r2SCAN meta-GGA run on InGaZnO₄ in a low-density amorphous state at 5.24 g/cm³, O atom (bonded to 1 In and 2 Ga; 2.89 Å from the defect) at an O vacancy (charge +2; the missing O was bonded to 1 In, 1 Ga and 1 Zn; nearest metals In at 2.2 Å, Zn at 2.7 Å, Ga at 2.8 Å, Zn at 3.0 Å and Zn at 3.2 Å) (remark: not checked against measurements; a learned potential made the glass; without the cell's charged background, about 0.2 eV higher per unit of positive charge; with the core hole its sign may differ) finished: initial-state O 1s core-level shift (CLS) from the mean O binding energy in the defect-free film = 0.52 eV, ΔE_B(O 1s, initial state) with respect to the same site in the defect-free cell = -0.14 eV
rev-vdW-DF2//r2SCAN+rVV10 run on (010) facet of YF₃, reaction Y* + 3 F* + HCOOH(g) → Y vacancy + YF2(HCOO)(g) + HF(g) at a top Y atom (originally bonded to 8 F), surface unit cell of 1.66 nm² (remark: r2SCAN+rVV10 missed its lab check on which materials etch) finished: overall reaction energy, normalised to the number of atoms removed = 5.25 eV
ωB97M-V//r2SCAN+rVV10 run on 2,2,6,6-tetramethyl-3,5-heptanedione (enol) adsorbed on Si(100)-(2×1), with one H on each dimer atom, coverage 0.42 per nm², reacted: C11H21O2 (with H from the surface, on Si) (remark: not checked against measurements; other products may be lower) finished: energy of reactive adsorption from the gas phase, negative for exothermic adsorption = -1.61 eV
PBE0-D3(BJ)//ωB97X-D3(BJ) run on gas-phase dissociative electron attachment e⁻ + La(OMe)3 → La(OMe)2 + OCH3⁻ (remark: not checked against measurements) finished: thermodynamic threshold (T = 0 K) = 3.01 eV
r2SCAN meta-GGA run on fcc Cu(111) / AlNi-terminated Cmmm Ni5Al3(001) junction, stack given from the bottom up, 14/3 in-plane cell matching, maximum strain 2.5%, parallel close-packed rows (remark: this method missed its lab check; an idealized interface; it has moments that may be an artifact) finished: interfacial work of adhesion, Ni₅Al₃ overlayer on Cu = 3.00 J m-2
ωB97X-D3(BJ) run on gas-phase protolysis Cu(iPr-amd) + CH3OH → Cu(CH3O) + HiPr-amd, HiPr-amd: N,N'-diisopropylacetamidine, iPr-amd: N,N'-diisopropylacetamidinate finished: newly formed Cu–O bond distance in product 1 = 1.79 Å, Mayer bond order of the new Cu-O bond in the first product = 0.86, Hirshfeld atomic charge of copper in product 1 = 0.42 e, length of the newly formed H–N bond in the second product = 1.01 Å, Mayer bond order of the new H-N bond in the second product = 0.98
r2SCAN ΔSCF on r2SCAN+rVV10 geometries run on bare, unpassivated (110) GaAs, Mo atom (bonded to 2 O and 2 Cl, and to As of the surface) of intact adsorbed MoO2Cl2, 0.74 nm⁻² coverage (remark: its lab check passed, but had no case like this; its calibration, in a metal, may not carry over; less sure, as electrons probably drifted into a level that the hole pulls down; functionals disagree widely; less sure for a transition metal in a compound) finished: Mo 3d5/2 BE (vs. E_vac of the adsorbate-free surface, one-point calibration to experiment) = 236.14 eV
r2SCAN meta-GGA run on Pca2₁ HfO₂ with an uncompensated oxygen-vacancy concentration of 3.12% of the O sublattice, σ = 0, Hf₃₂O₆₂ cell, uniform +P → tetragonal → −P switching (remark: not checked against measurements) finished: energy barrier for polarization reversal = 79.1 meV per formula unit, energy of the switched state referenced to the as-built state, dopants staying on the same sites = 0.0 meV per formula unit, ½ΔP on switching, c-axis component = 53.2 μC/cm²
scalar-relativistic r2SCAN run on isolated system of one neutral iron atom and one neutral cadmium atom, unrestricted formalism, lowest electronic state obtained finished: total spin squared ⟨S²⟩ at an interatomic distance of 2.2 Å = 6.14, total spin squared ⟨S²⟩ at an interatomic distance of 2.4 Å = 6.14, total spin squared ⟨S²⟩ at an interatomic distance of 2.6 Å = 6.07
r2SCAN meta-GGA run on zinc-blende-type AlN alloyed with B at a cation fraction of 8.33%, relaxed lattice parameters and positions (zero stress), one Al₄₄B₄N₄₈ SQS, no configurational averaging (remark: not checked against measurements) finished: lattice parameter a = 4.311 Å
r2SCAN meta-GGA run on hydrogen interstitial (H_i) in a-In-Ga-Zn-O with In:Ga:Zn = 3:1:2, H bound to Ga/In at 1.58/2.24 Å, q = -1, no O closer to H than the one at 2.64 Å (remark: a learned potential made the glass; this method's wavenumbers just missed their lab check) finished: frequency of the highest harmonic H mode = 1836 1/cm, q_Bader(H) = -0.43 e
HSE06 on r2SCAN geometries run on amorphous phase of In-Ga-Zn-O with 5:1:6 cation stoichiometry, O atom (bonded to 1 In and 2 Zn at 1.91 to 2.08 Å), quenched structure 2, no defects (remark: such values missed their lab check; a learned potential made the glass) finished: electric quadrupole coupling constant C_Q of the O-17 nucleus = -3.38 MHz
ωB97M-V//ωB97X-D3(BJ) run on gas-phase dissociative ionization e⁻ + Si(iPr)F2 → SiF2 + iPr⁺ + 2 e⁻ (remark: not checked against measurements) finished: thermodynamic threshold (T = 0 K) = 8.55 eV
rev-vdW-DF2 on r2SCAN+rVV10 geometries run on one Ar atom on free-standing monolayer 1H-MoS2 with O in place of one S of the upper face (remark: r2SCAN+rVV10 missed its lab check on the few such cases measured) finished: adsorption energy (in its physisorption well on the upper side, negative if bound) = -0.141 eV
ωB97M-V//ωB97X-D3(BJ) run on gaseous Cu(PH3), name: (phosphine)copper finished: Cu 4s contribution to the hole orbital after ionisation without geometry relaxation = 78 %, P 3s contribution to the hole orbital after ionisation without geometry relaxation = 7 %, P 3p contribution to the hole orbital after ionisation without geometry relaxation = 6 %, proportion of the orbital vacated on vertical ionisation lying outside the occupied shells of the free atoms = 8 %, root-mean-square radius of the orbital emptied on vertical ionisation = 2.0 Å
scalar-relativistic CCSD(T) run on an isolated pair of neutral Zr and Pt atoms, lowest electronic state found, classical scattering by the repulsive part of the potential, by centre-of-mass energy (remark: not checked against measurements) finished: cross section for momentum transfer at an energy of 100 eV = 4.93 Å², cross section for momentum transfer at an energy of 300 eV = 3.32 Å²
harmonic transition-state theory on RPBE//rev-vdW-DF2 run on reaction Rh(cod)(Cp)* + H* → Rh(cod)* + CpH* on Rh(211), cod: 1,5-cyclooctadiene (remark: the saddle is only one stage's, and another may be higher; a lower path, on which other bonds change too, may exist; DFT didn't follow the whole path) finished: log10 of the forward rate constant in site⁻¹ s⁻¹ at 200 °C and unit coverages = 5.0, log10 of the forward rate constant in site⁻¹ s⁻¹ at 300 °C and unit coverages = 6.5, log10 of the forward rate constant in site⁻¹ s⁻¹ at 400 °C and unit coverages = 7.4, log10 of the reverse rate constant in s⁻¹ at 300 °C, per site at unit coverages = -12.1
r2SCAN+rVV10 run on bare Ir(111), surface Ir atom (bonded to 9 Ir, and to S of the adsorbate; 0.1 Å above the adsorbate-free surface's top heavy atom) beside intact adsorbed H2S, coverage 0.98 per nm² (remark: at best metastable, as a reacted form is lower) finished: smallest bonded Ir–Ir distance = 2.74 Å, longest Ir-Ir bond distance = 2.75 Å, substrate–adsorbate bond distance d(Ir–S) = 2.32 Å
HSE06 on r2SCAN geometries run on amorphous phase of In-Ga-Zn-O with 5:1:3 cation stoichiometry, O atom (bonded to 1 In, 1 Ga and 2 Zn; 2.81 Å from the defect) at interstitial H (charge -1; as H on metal; nearest metals Zn at 1.7 Å, In at 1.8 Å, Zn at 2.6 Å, Zn at 3.1 Å and Ga at 3.2 Å) (remark: such values missed their lab check; a learned potential made the glass; usually not the lowest form at this charge) finished: electric quadrupole coupling constant C_Q of the O-17 nucleus = -2.69 MHz
r2SCAN+rVV10//rev-vdW-DF2 run on the reaction CoSi(s) + SiH4(g) → CoSi2(s) + 2 H2(g) (remark: not checked against measurements) finished: ΔE_el for the reaction = -0.43 eV, Gibbs free energy of reaction at 200 °C and 1 bar partial pressure of each gas = -0.95 eV, Gibbs free energy of reaction at 300 °C and 1 bar partial pressure of each gas = -1.04 eV, Gibbs free energy of reaction at 400 °C and 1 bar partial pressure of each gas = -1.14 eV
RPBE run on Zr adatom on Al-terminated D023 Al3Zr(103), ideal bulk truncation, energetically most favorable termination (remark: the same calculation in r2SCAN missed its lab check on pure metals' adatoms; its lowest form is Zr on Al's site plus Al adatom; a lower form of the defect may exist; uses lower magnetic states in which it wasn't relaxed; this ideal face wouldn't be stable in equilibrium) finished: hopping barrier along [010] = 1.13 eV, diffusion activation energy Q = E_f + E_m along [010], stoichiometric crystal at 300 °C = 2.02 eV, E_TS − E(unreconstructed defect) for migration along [010] = 1.09 eV
HSE06 ΔSCF on r2SCAN+rVV10 geometries run on bare, unpassivated (0001) surface of the α polymorph of Al₂O₃, surface Al atom (bonded to 3 O and H; 0.2 Å above the adsorbate-free surface's top heavy atom) beside reacted SiHMe3 (split into C2H7Si (on Al and O) and CH3 (on Al)), 0.73 nm⁻² coverage (remark: its lab check passed, but had no case like this; other products may be lower) finished: aluminum 2p3/2 core-electron binding energy shift (ΔCEBE) from the same level in the substrate = 0.12 eV
r2SCAN on r2SCAN+rVV10 geometries run on trigonally bonded (sp²) a-BN, reaction B-N + HF → B-F + H-N of one molecule with one B-N bond, one bond chosen for a low-lying TS, d(B–N) = 1.48 Å, ∠B–N–B = 102° and 143° from this bond, 3 N on the attacked B, 3 B on the leaving N (remark: the same calculation in r2SCAN+rVV10 missed its lab check on reaction energies; the glass is a bond-switching model; other bonds change too) finished: reaction energy relative to the gas-phase molecule and the pristine glass (negative = exothermic) = -2.66 eV
HSE06 on r2SCAN geometries run on glassy Ga₂O₃, O atom (bonded to 3 Ga at 1.82 to 1.92 Å), quenched structure 1, no defects (remark: such values missed their lab check; a learned potential made the glass) finished: electric quadrupole coupling constant C_Q of the O-17 nucleus = 5.55 MHz
CCSD(T)//ωB97X-D3(BJ) run on electron-induced dipolar dissociation of gaseous ScCl₃(PH₃) into Cl⁻ and ScCl₂(PH₃)⁺ (remark: not checked against measurements) finished: thermodynamic threshold (T = 0 K) = 8.10 eV
RPBE//r2SCAN+rVV10 run on AlN(10-10), with one OH on each top Al and one H on each top N, after adsorbing 8.6 HCl per nm², removal of one surface atom as NH3(g), surface unit cell of 0.93 nm² (remark: not checked against measurements; a rebuilt layer, which a real surface needn't reach; an upper bound; the starting surface has a lower form) finished: ΔE_removal at the most favorable site found, with any ligands drawn from the surface = 1.39 eV
HSE06 on r2SCAN+rVV10 geometries run on isolated TiO₂(112) slab of 6 cation layers cleaved from bulk anatase (I41/amd), NH groups replacing surface oxygen one for one, 1 per 29 Å² on each face (remark: not checked against measurements; sensitive to the arrangement of H; the k-mesh can miss a band edge) finished: bulk-referenced electron affinity (average of the two surfaces) = 4.27 eV
r2SCAN + SOC + Boltzmann transport run on rock-salt YS (space group Fm-3m) (remark: the same calculation in r2SCAN missed its lab check; the mean free path is too short for Boltzmann transport to be reliable) finished: carrier mean free path of the electrons at 295 K, as the ρλ product over the electron-phonon resistivity = 4.22 nm, current-weighted electron mean free path at 295 K = 4.30 nm
HSE06 ΔSCF on r2SCAN+rVV10 geometries run on a-Si₃N₄ with 4.3 NH₂ sites and 4.3 NH sites per nm² of surface, F atom (bonded to Si of the surface; the higher in binding energy of 2 such) of reacted F2 (split into 2 × F (on Si)), 0.86 nm⁻² coverage (remark: not checked against measurements; one small patch, and a learned potential made the glass; the surface is metastable, as it has a lower form; other products may be lower) finished: ΔE_B(F 1s) relative to F-bound F in F₂ gas = -6.79 eV
a collision-limit estimate on ωB97M-V//PBE0-D3(BJ) run on the gas-phase reaction [BH2F]2 → 2 BH2F (remark: not checked against measurements) finished: log10(k∞,max/s⁻¹) at 200 °C = 11.8, log10(k∞,max/s⁻¹) at 300 °C = 12.9
r2SCAN meta-GGA run on C (space group Fd-3m), 30° Shockley partial, Burgers vector 1/6⟨112⟩, line along ⟨110⟩, glide plane (111), core structure: shuffle set, without the glide set's core column, dipole array with cores 12 Å apart (remark: not checked against measurements) finished: minimum C-C bond length in the core = 1.46 Å, max. C-C bond length (dislocation core) = 1.63 Å
rev-vdW-DF2 on r2SCAN+rVV10 geometries run on one Cd atom on free-standing graphene with a four-atom hole (one C and its three neighbours) whose 6 rim atoms each carry one H (remark: not checked against measurements; assumes that the spin changes freely) finished: activation energy for penetration of the sheet from the site where it lands = 2.52 eV